crystal; system; functional; remark; result
amorphous SiOCN with 11% H (modelled as Si40O40N18C10H14); reaction Si-O + HCl → Si-Cl + H-O of one molecule with one Si-O bond, at one 1.6 Å bond picked as typical, with the attacked Si bonded to 4 O, and the leaving O to 2 Si at an angle of 142° to the bond; r²SCAN+rVV10; "the glass is a bond-switching model; the attacked bond doesn't fully break"; "zero-point energy correction to the transition-state energy relative to the free gas and the empty glass 0.11 eV; ZPVE contribution to the reaction energy ΔE_r (w.r.t. the gas-phase reactant and guest-free glass) 0.13 eV"
a-Si:H supercell of composition H12Si108 (hydrogen atomic fraction 10%); reaction Si-H + HCl → Si-Cl + H2 of one molecule with one Si-H bond, selected Si–H bond, r = 1.49 Å, low TS energy, Si (attacked) 1.49 Å from H and 2.34, 2.36, 2.37 Å from its Si neighbours, H (leaving) bound to 1 Si; r²SCAN+rVV10; "a learned potential made the glass; other bonds change too; some cells of the glass have a lower form; the highest of 3 saddles; a higher saddle may lie on the way"; zero-point energy correction to the transition-state energy relative to the free gas and the empty glass -0.01 eV
α-cristobalite SiO2(101) surface with a single-silanol density of 4.9 nm⁻²; "reaction O-Co(C5H5)* + N2H4 → O-Co(NHNH2)* + CpH (co-reactant's ligand exchange; following O-H* + CoCp2 → O-Co(C5H5)* + CpH; the grafted Co is bonded to one O and one OH of the surface), 1.63 nm² surface cell"; r²SCAN+rVV10; "its electronic state is in doubt; the reference surface isn't in its lowest form"; "change in the transition-state energy on including ZPE, versus separated reactants -0.03 eV; zero-point vibrational energy (ZPVE) correction to the adsorption energy of the reactant before it reacts 0.14 eV"
amorphous Nb2O5; reaction Nb-O + H2S → Nb-SH + H-O of one molecule with one Nb-O bond, at one 2.01 Å bond picked as typical, with the attacked Nb bonded to 5 O, and the leaving O to 2 Nb at an angle of 141° to the bond; r²SCAN+rVV10; "a learned potential made the glass; the attacked bond doesn't fully break"; "zero-point energy correction to the transition-state energy relative to the free gas and the empty glass 0.02 eV; ZPVE contribution to the reaction energy ΔE_r (w.r.t. the gas-phase reactant and guest-free glass) 0.14 eV"
SnO2 in the amorphous state; reaction Sn-O + H2 → Sn-H + H-O of one molecule with one Sn-O bond, at a typical 2.03 Å bond making Sn–O–Sn angles of 107° and 127°, target Sn bonded to 6 O, leaving O to 3 Sn; r²SCAN+rVV10; "a learned potential made the glass; reducing the cations instead may be far more favourable; the attacked bond doesn't fully break"; zero-point energy correction to the transition-state energy relative to the free gas and the empty glass 0.10 eV
Si(111), with one H on each top Si atom; "etch step (*Si)2SiI2 + I(g) → (*Si)SiI3 + *Si• (I• breaking the Si-Si back bond; once the site has reacted with 1 HI), 1.15 nm² cell"; r²SCAN+rVV10; "its electronic state is in doubt; without the halogen atom's spin-orbit coupling"; difference in zero-point vibrational energy between the transition state and the separated reactants -0.02 eV
HfSiO4 in the amorphous state; reaction Si-O + H2S → Si-SH + H-O of one molecule with one Si-O bond, for a representative 1.66 Å bond between the Si under attack (bound to 4 O) and the leaving-group O (bound to 1 Si and 2 Hf, at 100° and 101° to the bond); r²SCAN+rVV10; "a learned potential made the glass; leaves out any barrier to the bond's final parting; a higher saddle may lie on the way"; zero-point energy correction to the transition-state energy relative to the free gas and the empty glass 0.03 eV
InN (0001) surface, 2×2, In adatoms, otherwise adsorbate-free; "reaction N2H4(g) → N2H3* + H* (dissociative adsorption; N2H3 goes to the In rest atom and H to the In adatom) at an adatom and the nearest rest atom (bare In and bare In), 1.30 nm² surface cell"; r²SCAN+rVV10; its electronic state is in doubt; "change in the transition-state energy on including ZPE, versus separated reactants -0.15 eV; ZPE contribution to the overall reaction energy, from the separated reactants to the product -0.11 eV"
Si0.5Ge0.5(100)-2×1 capped with one Cl per dimer atom; etch step Cl(g) → Cl (on its neighbour Si), with none of the surface's bonds parted (the first reaction of Cl• near the Si-Si back bond of (*GeCl)(*Si)2SiCl), near the site: one Si atom starts bonded to Si at 2.35, Ge at 2.38, Ge at 2.40, Ge at 2.40 Å, 1.22 nm² cell; r²SCAN+rVV10; "its electronic state is in doubt; one random arrangement of the alloy; the etchant has already bound at the start; the saddle may be that of another motion; without the halogen atom's spin-orbit coupling"; difference in zero-point vibrational energy between the transition state and the separated reactants 0.01 eV
amorphous GeS2; reaction Ge-S + HBr → Ge-Br + H-S of one molecule with one Ge-S bond, at one 2.21 Å bond picked for a low transition state, with the attacked Ge bonded to 4 S, and the leaving S to 2 Ge at an angle of 99° to the bond; r²SCAN+rVV10; "a learned potential made the glass; the attacked bond doesn't fully break"; "zero-point energy correction to the transition-state energy relative to the free gas and the empty glass 0.02 eV; ZPVE contribution to the reaction energy ΔE_r (w.r.t. the gas-phase reactant and guest-free glass) 0.07 eV"
otherwise H-saturated 4H-SiC(0001); reaction PH3(g) → PH2* + H* (dissociative adsorption) at two neighbouring top atoms (bare Si and bare Si), 0.98 nm² surface cell; r²SCAN+rVV10; its electronic state is in doubt; "change in the transition-state energy on including ZPE, versus separated reactants 0.06 eV; zero-point vibrational energy (ZPVE) correction to the adsorption energy of the reactant before it reacts 0.10 eV; ZPE contribution to the overall reaction energy, from the separated reactants to the product 0.09 eV"
InGaZnO4 in the amorphous state; reaction Ga-O + H2O → Ga-OH + H-O of one molecule with one Ga-O bond, one reaction site chosen for a low transition state: 1.91 Å bond, attacked Ga 5-fold coordinated by O, leaving O linked to 2 Ga and 1 In, making angles of 104° and 105° with the bond; r²SCAN+rVV10; "a learned potential made the glass; other bonds change too; a higher saddle may lie on the way"; zero-point energy correction to the transition-state energy relative to the free gas and the empty glass 0.09 eV
Ga2O3 in the amorphous state; reaction Ga-O + H2 → Ga-H + H-O of one molecule with one Ga-O bond, at a typical 1.87 Å bond making Ga–O–Ga angles of 111° and 121°, target Ga bonded to 4 O, leaving O to 3 Ga; r²SCAN+rVV10; "a learned potential made the glass; other bonds change too; reducing the cations instead may be far more favourable; rough, as the saddle's unstable mode wasn't resolved"; zero-point energy correction to the transition-state energy relative to the free gas and the empty glass 0.17 eV